DFT results

compound	space group	case	functional	remark	result	lab value
Ge4O16Si2SnTi	Pmm2, No. 25	-	r²SCAN	-	harmonic average of the effective mass of holes over crystal directions 1.395 m_e; mixing enthalpy with respect to Pmmn SnGe2SiO8 and Pmmn TiGe2SiO8 2.753 meV atom⁻¹	-
Al3Ga2Sb5(100) surface	C2, No. 5	14.5 Å film	GGA-PBEsol	-	EA 4.2 eV	-
cubic BAs	F-43m	(110) surface, 5.1 Å film	r2SCAN+D3(BJ)	-	computed bandgap energy 0.0 eV	BAs (cubic, F-43m): band gap 2.1 eV (single crystal, (110) face, approximate, interior of cleaved surface, p-type, possible tip-induced band bending, scanning tunnelling spectroscopy)
CsRbMnHgF6	F-43m	-	PBEsol+U	doubtful	harmonic average of the effective mass of holes over crystal directions 1.123 m_e	-